First-principles data

Formula & Space group & Case & Functional & Remark & Heat of formation [eV atom⁻¹] \\
\hline
ordered In$_{0.75}$Ga$_{0.25}$Te$_{0.5}$Se$_{0.5}$ & Pm, #6 & freestanding sheet, 1 layer & rVV10 & - & -0.30 \\
Bi7SbS12 & Pm & - & MS1 & doubtful: it includes the strain energy of another functional's geometry & -0.27 \\
MgAl$_{2}$B$_{6}$ & P6/mmm, #191 & - & SevenNet-l3i5 (machine-learned potential) & - & -0.12 \\
PtAg & R$\bar{3}$m, #166 & - & hybrid DFT (HSE06) & doubtful: it includes the strain energy of another functional's geometry & -0.02 \\
ordered ZrPtSi$_{0.25}$Ge$_{0.75}$ & Pm, #6 & - & PET-OMat-S (machine-learned potential) & - & -1.04 \\
Pt$_{7}$Cu$_{5}$ & P4mm, #99 & - & DFT (PBEsol) & - & -0.09 \\
Sc2CoSiGe & C2/m & - & hybrid DFT (HSE06) & - & -0.79 \\
TiV$_{2}$NbO$_{8}$ & Pm, #6 & - & DFT (PBEsol) & - & -2.62 \\
Y$_{4}$NbN$_{5}$ & I4, #79 & - & DFT-LDA & doubtful: it includes the strain energy of another functional's geometry & -2.18 \\
CaNbB4 & P6/mmm & - & DFT-LDA & doubtful: it includes the strain energy of another functional's geometry & -0.60 \\
ZrSe$_{2}$ & Fd$\bar{3}$m, #227 & - & DFT (r2SCAN) & - & -1.57 \\
Mg12RhIn3 & P4/mmm & - & r²SCAN+rVV10 & doubtful: it includes the strain energy of another functional's geometry & -0.14 \\
Mg$_{4}$Ga$_{2}$BiSbN$_{8}$ & Pm, #6 & - & WC & doubtful: it includes the strain energy of another functional's geometry & -0.33 \\
Pd$_{4}$Cu$_{3}$Sn$_{2}$ & C2/m, #12 & - & PET-MAD-S 1.6 (machine-learned potential) & - & -0.29 \\
PbBiO2F & P21/m & - & hybrid DFT (HSE06) & - & -1.48 \\
CaZn2Sn2 & I4/mmm & - & PET-OMAD-S (machine-learned potential) & - & -0.31 \\
Rb$_{4}$BeP$_{2}$ & R$\bar{3}$m, #166 & - & PET-MAD-S 1.6 (machine-learned potential) & - & -0.48 \\
Pd$_{2}$As$_{3}$N & P2$_{1}$, #4 & - & PET-MAD-S 1.6 (machine-learned potential) & - & 0.05 \\
orthorhombic perovskite YInO$_{3}$ & - & - & DFT-LDA & doubtful: it includes the strain energy of another functional's geometry & -2.83 \\
CoNi$_{4}$Cu & P4/mmm, #123 & - & SevenNet-l3i5 (machine-learned potential) & - & -0.01 \\
La$_{4}$YIn$_{5}$ & P4/mmm, #123 & - & PET-OMat-S (machine-learned potential) & - & -0.52 \\
ordered In$_{0.6}$Al$_{0.1}$Ga$_{0.3}$P$_{0.2}$As$_{0.8}$ & C2, #5 & - & DFT (PBEsol) & - & -0.24 \\
Ta$_{6}$Ru$_{5}$Rh & C2/m, #12 & - & DFT (r2SCAN) & - & -0.43 \\
CaAu2In & P63/mmc & - & SevenNet-l3i5 (machine-learned potential) & - & -0.64 \\
Cu$_{4}$In$_{3}$Sn$_{3}$BiSb & Pm, #6 & - & DFT (PBEsol) & - & 0.02 \\
VMo$_{4}$Si$_{10}$ & I4/mmm, #139 & - & SevenNet-0 (machine-learned potential) & - & -0.54 \\
Ba$_{4}$Au$_{3}$ & C2/m, #12 & - & DFT (PBEsol) & - & -0.56 \\
CoRhPtAl4 & C2/m & - & hybrid DFT (HSE06) & - & -0.84 \\
WMo3P6SbAs & Cm & - & DFT (r2SCAN) & - & -0.37 \\
RhSeI & P2$_{1}$/m, #11 & - & DFT-LDA & doubtful: it relaxed to a cell whose proportions differ from the given one's by over 8% & -0.51 \\
RhCo$_{2}$NiAl$_{4}$ & R$\bar{3}$m, #166 & - & DFT (PBEsol) & - & -0.71 \\
CdSn$_{3}$Te$_{4}$ & Pm$\bar{3}$m, #221 & - & hybrid DFT (HSE06) & doubtful: it includes the strain energy of another functional's geometry & -0.30 \\